Calculated properties

W2Co4SiGe3 (Amm2) by r²SCAN (remark: doubtful: the cell and its end members may not have kept one structure) -> E_mix (ref. Co2WSi2 and Co2WGe2, both I4/mmm) -2.960 meV/atom